Calculated properties

## H-covered Co(0001) at a coverage of 28.5 H atoms/nm², starting from the clean surface, 0.63 nm² supercell
r²SCAN+rVV10 results
remark: a lower structure may exist
no. of broken back bonds (whole cell): 0

## bare hexagonal La2O3(0001), reaction La* + SiF4(g) → [1 Si in La's place, with 1 F adsorbed]* + LaF3(g) at a top La atom (originally bonded to 6 O), 1.20 nm² cell
r²SCAN+rVV10 results
remark: not checked against measurements
calculated reaction energy of the conversion reaction: 0.78 eV

## amorphous phase of In-Ga-Zn-O with 2:1:3 cation stoichiometry, O atom (bonded to 2 Ga and 1 Zn; 1.63 Å from the defect) at an O vacancy holding two H (charge +2; as one H on metal and a hydroxyl; the missing O was bonded to 1 Ga and 3 Zn; nearest metals Zn at 1.9 Å, Zn at 2.0 Å, Zn at 2.3 Å, Ga at 3.1 Å and Zn at 3.4 Å)
LAK on r²SCAN geometries results
remark: such values missed their lab check; a learned potential made the glass
¹⁷O quadrupole coupling constant (C_Q): 3.59 MHz

## interstitial H in a non-crystalline In-Hf-Zn mixed oxide (In:Hf:Zn = 3:1:2 by moles of metal), Δμ = 0 relative to ½H₂, EF = CBM, sample 6 with 145 atoms
HISS results
remark: a learned potential made the glass; the activation energy is too high, to judge by measurements on In-Ga-Zn oxides; corrected for the glass's own relaxation
combined formation (lowest) and long-range migration energy, E_f + Eb, in the +1 charge state: 0.79 eV

## film of SiO₂ on (001) Si₀.₇₅Ge₀.₂₅ fully strained to Si, Si dangling bond (backed by two Si and one Ge, a model of the Pb1 centre) with added OH (charge 0; 0.2 Å into the amorphous SiO2 from the interface; nearest its centre are O at 0.5 Å, H at 1.0 Å and Si at 1.3 Å) in a stack
PBEsol on HSE06 geometries results
remark: atoms' shifts narrowly missed their lab check; one small model of the interface; the alloy is an ordered stand-in
defect-induced initial-state Si 2p core-level shift for one atom 4.7 Å from the defect center: 0.03 eV

## Rh(CH₂CHCH₂)(CO)₂ on Rh(211) with 1.9 preadsorbed CH₂CHCH₂ per nm², supercell area of 1.07 nm²
rev-vdW-DF2 results
remark: the layer rearranges into a higher form than its reference, and a lower one may exist
net Bader charge of the adsorbate: -0.44 e
adsorbate-induced work function change: 0.51 eV
wavenumber of the stiffest harmonic adsorbate mode: 3040 cm⁻¹

## the reaction Ti(CH3CH(CH3)O)4* → Ti(CH3CH(CH3)O)3(CH3C(CH3)O)* + H* on Si-terminated C54-TiSi2(111) precovered with 7.7 CH3 per nm², 1.82 nm² cell
r²SCAN+rVV10//rev-vdW-DF2 results
remark: the same calculation in rev-vdW-DF2 missed its lab check on clean surfaces' barriers; the surface itself rearranges; a lower path may have been missed
transition-state energy relative to the gas-phase reactant: 1.29 eV

## amorphous phase of In-Ga-Zn-O with 2:3:1 cation stoichiometry, O atom (bonded to 3 Ga; 3.57 Å from the defect) at an O vacancy (charge 0; the missing O was bonded to 2 In and 2 Ga; nearest metals In at 1.9 Å, Ga at 1.9 Å, Ga at 2.4 Å, In at 2.4 Å and In at 3.6 Å)
LAK on r²SCAN geometries results
remark: such values missed their lab check; a learned potential made the glass
¹⁷O quadrupole coupling constant (C_Q): 4.07 MHz

## amorphous In-Ga-Zn oxide (In:Ga:Zn = 1:1:2), Zn atom (neighbours O at 1.93, 1.99 and 2.02 Å; H at 1.68 Å; nearest metal In at 3.09 Å; 1.68 Å from the defect) at an O vacancy holding one H (charge -1; as H on metal; the missing O was bonded to 2 In and 2 Zn; nearest metals Zn at 1.9 Å, In at 2.1 Å, Zn at 2.7 Å, In at 3.0 Å and Ga at 3.2 Å)
LAK on r²SCAN geometries results
remark: such values missed their lab check; a learned potential made the glass; metals trap two of the electrons, and in HSE06 such forms are almost never as stable as charge +1
zinc-67 quadrupolar coupling C_Q: -20.4 MHz
electric field gradient asymmetry parameter: 0.33

## 1L-NbOI₂ (NbOI₂-type), +4% along the metal-oxygen chain axis, halogen-bridged axis held at its value, relaxed from the polar configuration
DFT (PBEsol) results
remark: not checked against measurements
lattice parameter along the metal-oxygen chain axis: 4.014 Å
lattice constant along the halogen-bridged axis: 7.466 Å
thickness d (outermost atomic plane to outermost atomic plane): 4.53 Å
metal dimerization Δ = d_long − d_short of the M–M distances across the halogen bridges: 1.229 Å
in-plane 2D electric polarization: 197 pC/m
mean effective charge of a metal cation over its polar off-centre shift: 8.7 e

## H/Si(100)-(2×1) with H-Si-Si-H dimers, etch step (*Si)2(*SiH)Si• + Cl2(g) → (*Si)2(*SiH)SiCl + Cl(g) (the dangling bond taking Cl from Cl2), cell area 1.18 nm²
r²SCAN+rVV10 results
Si-Cl distance at the transition state (a bond that the reaction forms): 3.01 Å
TS bond distance of the Cl–Cl bond cleaved in the reaction: 2.17 Å
lower bound on the imaginary frequency of the transition state: 246 cm⁻¹

## beta-Ga₂O₃ (C2/m), complex of Li replacing Ga and N replacing O, C1-symmetric configuration at the Ga (CN 4) and O (CN 3) positions, charge +3
r2SCAN meta-GGA results
⟨d(N–O)⟩ over 2 O neighbors of the defect N: 1.248 Å
smallest bond length r(Li–O) at the defect centre: 1.726 Å
total spin magnetic moment: 0 μB

## the gas-phase dissociative ionization e⁻ + PdCl2(cod) → PdCl2⁺ + cod + 2 e⁻, cod: 1,5-cyclooctadiene
B2GP-PLYP-D3(BJ)//ωB97X-D3(BJ) results
remark: not checked against measurements
thermodynamic threshold (T = 0 K): 13.80 eV

## 6-atom Rh cluster on the bare m-WO₃(001) surface, most stable 3D or vertical isomer
r²SCAN+rVV10 results
closest Rh···Rh contact within the cluster: 2.38 Å
min. distance to a surface oxygen atom: 2.05 Å
Bader net charge on the supported cluster (positive = electron-deficient): 1.61 e
ms of the cluster (Hirshfeld, net): 7.6 μB
cluster/support interaction energy with the isolated cluster kept at its adsorbed geometry (positive for attraction): 7.08 eV

## homogeneous gas-phase protolytic reaction between Si(OCH₃)₄ and HI producing SiI(OCH₃)₃ and CH₃OH
transition-state theory with Eckart tunneling on ωB97M-V//ωB97X-D3(BJ) results
remark: this method missed its lab check on rates
common logarithm of the high-pressure limiting rate coefficient in cm³ molecule⁻¹ s⁻¹ at 100 °C: -25.8
common logarithm of the high-pressure limiting rate coefficient in cm³ molecule⁻¹ s⁻¹ at 200 °C: -23.2
common logarithm of the high-pressure limiting rate coefficient in cm³ molecule⁻¹ s⁻¹ at 300 °C: -21.5
common logarithm of the high-pressure limiting rate coefficient in cm³ molecule⁻¹ s⁻¹ at 400 °C: -20.3

## an O vacancy with added N near the interface of amorphous Al2O3 on amorphous InGaZnO4, 2.0 Å into the amorphous Al2O3 from interface 1
HISS results
remark: one site in one model; the defect moves or rebonds away from this site; includes a wider rearrangement of the stack; an unsure charge correction; the same calculation in HSE06 missed its lab check
thermodynamic charge-state transition energy (+5/+4) measured from the valence band top of amorphous InGaZnO₄: 2.01 eV
thermodynamic charge-state transition energy (+4/-1) measured from the valence band top of amorphous InGaZnO₄: 2.44 eV